DFT results

Within r²SCAN+U, Bi2 Co1 Mn1 O6 [P21/c] is found to have a vertical energy gap from the conduction band edge to the next band up of 1.37 eV, a smallest separation ΔE_min to the next band for near-edge hole states of 0.00 eV, a hole effective mass in the lightest direction of 1.07 m₀, a largest principal effective mass of holes of 1.74 m₀, a depth of the highest opposite-spin valence state below the valence band maximum of 0.01 eV and a VB1–VB2 splitting at the VBM of 0.14 eV.
Within DFT-r2SCAN, Mg1 O6 Sr2 Te1 [C2/m] is found to have a vertical energy gap from the conduction band edge to the next band up of 1.79 eV, a smallest separation ΔE_min to the next band for near-edge hole states of 0.00 eV, a hole effective mass in the lightest direction of 1.32 m₀, a largest principal effective mass of holes of 4.54 m₀, a depth of the highest opposite-spin valence state below the valence band maximum of 0.00 eV and a VB1–VB2 splitting at the VBM of 0.02 eV.